Relaxed structures from a DFT study of Ni on In's site at the In core of the 90° Shockley partial in InP (F-43m)

They can include metastable forms and reference structures, such as a clean host or a free molecule. Learned potentials proposed many of the starting structures, and made any amorphous part.

The defect in the dipole's cell (In287NiP288, charge +1, net moment 2 μB), relaxed in r2SCAN:
576
Lattice="20.4103 -20.5032 0.021 22.9027 20.5032 -0.0398 0 0 16.707" pbc="T T T"
P 11.417 -10.674 0.02
P 28.303 -7.264 -0.001
In 8.967 -6.361 0.008
In 23.544 -6.398 -0.002
In 30.703 -6.431 0.021
P 30.781 -3.864 0.006
P 37.697 -3.927 -0.003
P 8.886 -3.794 0.005
P 16.453 -3.804 -0.002
In 3.974 -2.987 0.003
In 18.905 -2.976 -0.003
P 19.264 -0.437 0.001
In 1.131 0.431 0
P 14.885 2.828 0.016
P 36.883 2.935 -0.009
P 22.04 2.984 -0.012
In 24.463 3.86 -0.015
P 17.394 6.375 -0.002
P 24.587 6.416 -0.008
P 31.88 6.355 0.036
In 19.791 7.242 -0.01
In 34.305 7.245 -0.009
In 27.01 7.263 -0.002
P 12.655 9.796 -0.016
P 19.826 9.802 0.001
P 27.053 9.826 -0.008
In 15.048 10.633 0.029
In 22.222 10.677 -0.012
In 29.474 10.685 0.005
P 22.181 13.239 -0.017
P 29.454 13.253 -0.018
In 17.396 14.028 -0.006
In 24.586 14.096 -0.024
In 19.644 17.495 -0.033
P 3.563 -0.445 0.06
In 8.4 0.444 0.053
Ni 14.768 0.593 0.131
In 31.861 3.775 0.11
P 15.009 13.18 0.086
In 33.185 -3.086 0.287
P 33.934 -0.615 0.899
In 12.369 0.684 1.47
P 36.008 -0.628 1.74
P 12.716 -3.74 1.944
In 12.661 -6.321 2.035
In 15.195 -2.872 2.025
P 30.041 -0.5 2.002
P 22.901 -0.428 2.05
P 15.489 -0.292 1.994
In 18.017 0.449 2.038
In 25.351 0.444 1.987
In 40.864 0.449 2.038
P 11.493 3.051 1.995
In 6.788 3.89 2.029
In 13.851 3.967 2.036
In 9.076 7.285 2.027
In 23.235 17.511 2.047
P 22.865 20.06 2.045
P 17.636 -17.506 2.087
In 20.047 -16.644 2.093
P 19.917 -14.091 2.092
P 27.099 -14.069 2.073
In 15.031 -13.267 2.096
In 22.323 -13.238 2.089
P 15.036 -10.687 2.091
P 22.287 -10.682 2.086
P 29.454 -10.679 2.078
In 31.864 -9.897 2.086
In 10.21 -9.78 2.112
In 17.459 -9.813 2.092
In 24.686 -9.821 2.087
P 31.847 -7.36 2.091
P 24.72 -7.267 2.083
P 10.224 -7.193 2.099
P 17.509 -7.243 2.091
In 19.94 -6.4 2.087
In 27.119 -6.422 2.083
P 27.223 -3.864 2.072
P 5.236 -3.82 2.102
P 20.084 -3.841 2.09
In 36.516 -3.141 2.1
In 22.509 -2.971 2.075
In 29.619 -3.041 2.091
In 7.663 -2.941 2.128
In 4.823 0.432 2.107
P 4.425 2.976 2.072
P 18.435 2.981 2.067
P 25.687 2.989 2.058
In 35.545 3.717 2.078
In 20.845 3.843 2.067
In 28.147 3.818 2.069
P 35.508 6.315 2.067
P 20.98 6.4 2.081
P 28.233 6.386 2.079
P 13.859 6.49 2.077
In 30.668 7.23 2.129
In 16.261 7.274 2.087
In 23.384 7.272 2.078
P 16.252 9.815 2.112
P 23.429 9.833 2.079
P 30.7 9.812 2.093
In 18.642 10.665 2.089
In 25.841 10.691 2.077
P 18.591 13.217 2.091
P 25.815 13.256 2.068
In 20.977 14.087 2.073
In 28.232 14.119 2.072
P 20.847 16.644 2.055
In 34.227 -6.537 2.221
P 7.308 -0.388 2.204
P 33.031 2.882 2.248
P 34.166 -3.999 2.409
In 32.345 0.414 2.646
P 12.216 -0.409 3.881
In 28.814 0.424 4.033
In 37.093 0.427 3.99
P 16.39 -3.753 4.148
In 11.602 -2.915 4.095
P 19.211 -0.411 4.148
P 26.425 -0.441 4.12
P 39.578 -0.435 4.055
In 1.166 0.437 4.146
In 21.684 0.438 4.132
P 22.044 2.983 4.148
P 36.855 2.97 4.147
In 24.472 3.849 4.144
In 39.296 3.839 4.128
In 10.336 3.941 4.098
P 10.273 6.476 4.115
P 24.452 16.651 4.139
In 19.645 17.527 4.131
P 21.247 -17.517 4.179
In 23.644 -16.655 4.178
P 16.279 -14.104 4.178
P 23.514 -14.104 4.178
In 18.698 -13.241 4.177
In 25.907 -13.248 4.171
P 11.42 -10.686 4.192
P 18.675 -10.68 4.173
P 25.858 -10.698 4.174
In 28.253 -9.869 4.168
In 13.834 -9.774 4.172
In 21.09 -9.828 4.174
P 21.136 -7.27 4.169
P 28.249 -7.329 4.173
P 13.859 -7.187 4.151
In 30.662 -6.593 4.185
In 23.542 -6.403 4.168
In 9.024 -6.275 4.193
In 16.298 -6.333 4.161
P 30.639 -4.07 4.164
P 37.709 -3.901 4.201
P 23.678 -3.847 4.161
P 9.051 -3.665 4.196
In 3.953 -2.995 4.18
In 18.869 -2.957 4.16
In 26.084 -2.988 4.157
P 3.587 -0.445 4.161
P 29.346 2.943 4.179
P 14.908 3 4.152
P 7.939 3.116 4.153
In 17.307 3.842 4.173
P 31.875 6.346 4.24
P 17.403 6.398 4.184
P 24.598 6.412 4.158
In 34.308 7.229 4.162
In 12.668 7.294 4.167
In 19.801 7.253 4.173
In 27.02 7.271 4.162
P 12.646 9.83 4.173
P 19.829 9.809 4.176
P 27.071 9.841 4.161
In 15.056 10.618 4.209
In 22.225 10.678 4.169
In 29.494 10.716 4.173
P 22.18 13.237 4.161
P 29.502 13.3 4.157
In 17.398 14.046 4.185
In 24.583 14.093 4.154
In 14.639 0.445 4.287
In 8.295 0.605 4.347
In 31.844 3.767 4.33
P 15.03 13.157 4.262
In 32.924 -3.123 4.488
P 32.244 -0.634 5.126
In 10.951 0.631 5.805
P 30.163 -0.633 5.945
P 36.128 -0.5 6.136
In 40.837 0.435 6.145
P 17.516 -7.234 6.238
P 20.085 -3.837 6.235
In 29.58 -3.129 6.238
In 22.511 -2.971 6.244
P 22.887 -0.427 6.217
In 25.31 0.458 6.223
P 25.666 3 6.242
P 11.443 3.083 6.207
In 20.883 3.844 6.247
In 28.111 3.848 6.237
In 9.078 7.278 6.218
In 23.4 7.267 6.249
P 25.806 13.242 6.242
In 20.978 14.098 6.246
In 28.22 14.097 6.241
P 20.844 16.658 6.223
In 23.233 17.524 6.224
P 22.876 20.076 6.188
P 17.613 -17.516 6.259
In 20.03 -16.656 6.264
P 19.906 -14.099 6.268
P 27.095 -14.065 6.271
In 15.074 -13.225 6.267
In 22.315 -13.247 6.267
P 15.054 -10.657 6.255
P 22.278 -10.689 6.265
P 29.456 -10.68 6.257
In 31.859 -9.873 6.288
In 10.215 -9.784 6.28
In 17.475 -9.799 6.255
In 24.677 -9.828 6.259
P 24.705 -7.275 6.261
P 31.847 -7.335 6.298
P 10.229 -7.195 6.28
In 19.945 -6.395 6.25
In 27.107 -6.448 6.263
In 12.667 -6.315 6.262
P 27.185 -3.895 6.258
P 5.211 -3.847 6.264
P 12.732 -3.723 6.263
In 7.63 -2.966 6.268
In 36.51 -3.048 6.274
In 15.239 -2.921 6.296
P 7.072 -0.448 6.324
In 4.672 0.437 6.276
In 18.099 0.439 6.297
P 4.407 2.988 6.251
P 18.476 2.981 6.259
In 35.64 3.841 6.277
In 6.776 3.895 6.27
In 13.851 3.899 6.261
P 13.836 6.443 6.253
P 20.996 6.403 6.258
P 28.222 6.408 6.258
P 35.558 6.401 6.252
In 16.238 7.262 6.275
In 30.655 7.256 6.304
P 16.245 9.807 6.298
P 23.433 9.828 6.254
P 30.697 9.83 6.268
In 18.64 10.656 6.264
In 25.844 10.68 6.251
P 18.599 13.206 6.264
In 34.239 -6.526 6.366
P 15.639 -0.384 6.444
P 33.218 2.938 6.429
P 34.192 -3.982 6.483
In 33.843 0.462 6.818
P 10.553 -0.469 8.083
P 26.605 -0.426 8.244
In 29.101 0.435 8.185
In 37.37 0.403 8.169
In 25.901 -13.201 8.348
P 25.877 -10.653 8.348
In 28.28 -9.816 8.343
P 21.129 -7.255 8.347
P 13.893 -7.236 8.325
In 16.332 -6.397 8.346
In 23.539 -6.393 8.347
P 16.476 -3.843 8.339
P 23.679 -3.83 8.338
In 18.922 -2.986 8.342
In 26.088 -2.958 8.337
In 11.282 -2.949 8.271
P 19.348 -0.452 8.324
P 39.763 -0.449 8.28
In 1.143 0.431 8.345
In 21.752 0.443 8.317
P 36.886 2.936 8.345
P 7.939 2.992 8.341
P 22.064 2.99 8.338
P 29.377 2.975 8.306
In 10.289 3.924 8.313
In 24.481 3.864 8.336
In 39.302 3.853 8.324
P 24.595 6.419 8.345
P 10.258 6.461 8.309
In 34.304 7.242 8.345
In 12.659 7.27 8.344
In 19.836 7.29 8.349
P 12.651 9.806 8.345
P 27.051 9.824 8.346
In 22.24 10.697 8.343
P 29.441 13.239 8.339
P 22.188 13.256 8.337
In 17.397 14.032 8.348
In 24.593 14.106 8.332
P 24.465 16.664 8.314
In 19.647 17.498 8.32
P 21.234 -17.519 8.353
In 23.628 -16.654 8.36
P 16.285 -14.091 8.36
P 23.519 -14.097 8.355
In 18.703 -13.228 8.359
P 11.416 -10.677 8.375
P 18.671 -10.664 8.353
In 13.841 -9.807 8.35
In 21.088 -9.817 8.352
P 28.303 -7.263 8.352
In 8.952 -6.389 8.373
In 30.705 -6.433 8.377
P 30.781 -3.866 8.362
P 37.699 -3.924 8.351
P 8.859 -3.83 8.376
In 3.973 -2.984 8.361
P 3.584 -0.437 8.402
In 8.186 0.43 8.437
P 15.011 3.116 8.359
In 17.388 3.913 8.356
P 31.878 6.354 8.389
P 17.444 6.454 8.36
In 27.015 7.262 8.351
P 19.844 9.839 8.356
In 15.047 10.637 8.387
In 29.471 10.675 8.36
P 15.01 13.184 8.441
In 31.858 3.774 8.462
In 33.186 -3.087 8.641
In 14.553 0.61 8.57
P 33.934 -0.615 9.254
In 12.067 0.603 9.828
P 36.008 -0.627 10.094
P 12.76 -3.733 10.287
In 25.367 0.446 10.341
P 17.64 -17.506 10.442
In 20.05 -16.644 10.448
P 19.919 -14.089 10.444
P 27.087 -14.057 10.426
In 22.326 -13.237 10.445
P 15.037 -10.688 10.445
P 22.286 -10.68 10.438
P 29.45 -10.667 10.432
In 17.461 -9.815 10.449
In 24.685 -9.818 10.44
P 31.848 -7.361 10.449
P 24.715 -7.262 10.435
In 19.939 -6.401 10.442
In 27.116 -6.419 10.435
In 12.675 -6.313 10.383
P 27.217 -3.859 10.424
P 20.088 -3.84 10.445
In 22.513 -2.965 10.429
In 29.615 -3.039 10.443
In 15.284 -2.927 10.413
P 30.032 -0.496 10.354
P 22.924 -0.424 10.406
In 18.279 0.43 10.446
In 40.877 0.45 10.392
P 4.395 2.975 10.426
P 11.43 3.04 10.377
P 18.509 2.985 10.437
P 25.695 2.993 10.415
In 35.545 3.716 10.431
In 28.152 3.821 10.424
In 6.75 3.903 10.404
In 20.9 3.857 10.435
In 13.79 3.954 10.419
P 35.508 6.314 10.421
P 21.004 6.414 10.437
P 28.237 6.389 10.434
P 13.845 6.484 10.444
In 9.063 7.3 10.389
In 16.25 7.272 10.449
In 23.404 7.281 10.436
P 23.437 9.841 10.434
P 30.704 9.814 10.448
In 18.64 10.669 10.446
In 25.847 10.695 10.434
P 18.591 13.221 10.446
P 25.814 13.258 10.424
In 20.978 14.091 10.429
In 28.229 14.119 10.431
P 20.848 16.648 10.41
In 23.236 17.515 10.403
P 22.884 20.067 10.401
In 15.031 -13.269 10.45
In 31.864 -9.899 10.453
In 10.214 -9.776 10.469
P 10.234 -7.189 10.456
P 17.51 -7.246 10.456
P 5.228 -3.822 10.46
In 36.517 -3.14 10.455
In 7.649 -2.931 10.498
P 15.909 -0.441 10.474
In 4.795 0.432 10.495
In 30.672 7.232 10.484
P 16.248 9.816 10.469
In 34.228 -6.537 10.577
P 7.246 -0.39 10.631
P 33.029 2.882 10.601
P 34.167 -3.999 10.764
In 32.34 0.415 10.996
P 12.366 -0.447 12.181
In 37.096 0.428 12.343
In 11.644 -2.899 12.443
P 39.582 -0.435 12.406
In 28.812 0.426 12.392
P 21.243 -17.518 12.539
In 23.642 -16.659 12.546
P 16.281 -14.104 12.532
P 23.514 -14.106 12.535
In 18.701 -13.241 12.532
In 25.906 -13.246 12.533
P 11.422 -10.685 12.548
P 18.676 -10.679 12.532
P 25.855 -10.696 12.528
In 28.25 -9.865 12.525
In 13.835 -9.772 12.525
In 21.091 -9.826 12.529
P 21.134 -7.267 12.527
P 28.246 -7.324 12.526
P 13.864 -7.187 12.504
In 30.659 -6.589 12.54
In 23.54 -6.4 12.524
In 9.032 -6.251 12.545
In 16.306 -6.342 12.543
P 30.637 -4.067 12.516
P 23.675 -3.843 12.519
P 9.071 -3.643 12.55
In 3.95 -2.99 12.54
In 18.888 -2.959 12.527
In 26.081 -2.984 12.513
P 26.421 -0.436 12.485
In 1.171 0.436 12.52
In 21.766 0.438 12.53
P 29.347 2.945 12.536
P 14.927 2.972 12.476
P 22.069 2.988 12.524
P 36.857 2.971 12.5
P 7.883 3.09 12.499
In 17.312 3.835 12.514
In 39.299 3.84 12.482
In 24.488 3.855 12.509
In 10.257 3.96 12.457
P 17.408 6.393 12.532
P 24.607 6.418 12.518
P 10.259 6.494 12.473
In 34.308 7.23 12.516
In 12.666 7.271 12.544
In 19.801 7.253 12.523
In 27.028 7.277 12.519
P 12.648 9.814 12.537
P 19.829 9.809 12.528
P 27.077 9.846 12.517
In 22.224 10.679 12.522
In 29.5 10.724 12.527
P 22.18 13.238 12.516
P 29.511 13.308 12.511
In 17.398 14.045 12.541
In 24.582 14.095 12.51
P 24.449 16.652 12.495
In 19.645 17.527 12.486
P 37.709 -3.902 12.556
P 16.416 -3.773 12.561
P 3.589 -0.441 12.561
P 19.336 -0.429 12.586
In 14.754 0.4 12.571
P 31.876 6.348 12.596
In 15.052 10.615 12.566
P 15.029 13.155 12.618
In 8.401 0.578 12.744
In 31.844 3.768 12.684
In 32.922 -3.121 12.841
P 32.243 -0.632 13.478
In 10.918 0.606 13.955
P 30.163 -0.632 14.301
P 36.127 -0.5 14.487
In 40.832 0.435 14.501
P 11.433 3.055 14.502
P 22.867 20.073 14.55
P 17.612 -17.516 14.616
In 20.03 -16.657 14.623
P 19.907 -14.1 14.624
P 27.094 -14.067 14.632
In 15.074 -13.222 14.621
In 22.316 -13.248 14.624
P 15.053 -10.655 14.61
P 22.278 -10.69 14.62
P 29.453 -10.674 14.615
In 31.858 -9.873 14.642
In 10.217 -9.774 14.634
In 17.476 -9.801 14.618
In 24.677 -9.829 14.615
P 24.705 -7.276 14.615
P 10.238 -7.185 14.628
P 17.52 -7.238 14.615
In 19.948 -6.395 14.615
In 27.106 -6.448 14.618
In 12.676 -6.302 14.612
P 27.184 -3.894 14.613
P 5.218 -3.843 14.615
P 20.088 -3.84 14.61
P 12.756 -3.72 14.615
In 29.579 -3.127 14.591
In 22.513 -2.974 14.61
In 36.509 -3.048 14.627
In 7.629 -2.929 14.615
P 22.907 -0.432 14.629
In 18.046 0.424 14.641
In 25.323 0.458 14.604
P 4.411 2.98 14.619
P 18.451 2.966 14.611
P 25.672 3.001 14.609
In 13.843 3.795 14.61
In 20.856 3.838 14.605
In 35.641 3.841 14.63
In 6.78 3.889 14.616
In 28.115 3.851 14.597
P 13.846 6.367 14.61
P 20.987 6.396 14.61
P 28.225 6.411 14.615
P 35.559 6.402 14.606
In 16.225 7.241 14.622
In 9.074 7.285 14.578
In 23.392 7.264 14.604
P 23.43 9.825 14.608
P 30.7 9.835 14.623
In 18.634 10.644 14.618
In 25.842 10.68 14.605
P 18.596 13.197 14.619
P 25.809 13.243 14.596
In 20.974 14.092 14.601
In 28.224 14.103 14.592
P 20.841 16.653 14.578
In 23.229 17.521 14.581
P 31.846 -7.334 14.651
In 34.238 -6.526 14.719
In 15.24 -2.821 14.667
P 7.105 -0.424 14.737
In 4.712 0.428 14.679
In 30.658 7.261 14.659
P 16.241 9.789 14.65
P 34.191 -3.982 14.836
P 33.219 2.939 14.782
P 15.561 -0.265 14.881
In 33.844 0.463 15.169
P 10.87 -0.374 16.388
In 29.109 0.434 16.544
In 37.366 0.403 16.521
In 11.312 -2.905 16.607
P 39.756 -0.452 16.633
P 26.618 -0.432 16.614
In 10.335 3.912 16.615
P 21.239 -17.518 16.712
In 23.636 -16.656 16.717
P 16.283 -14.091 16.714
P 23.52 -14.099 16.712
In 18.702 -13.232 16.714
In 25.903 -13.205 16.705
P 18.673 -10.669 16.71
P 25.878 -10.657 16.705
In 13.842 -9.8 16.705
In 21.089 -9.82 16.708
In 28.279 -9.818 16.7
P 21.134 -7.26 16.706
P 13.889 -7.227 16.683
In 16.321 -6.366 16.704
P 23.685 -3.837 16.699
In 26.092 -2.961 16.694
In 21.689 0.439 16.693
P 7.983 2.99 16.682
P 29.381 2.974 16.663
In 17.241 3.815 16.682
In 39.299 3.853 16.677
P 10.273 6.452 16.656
In 12.674 7.258 16.673
P 24.464 16.656 16.667
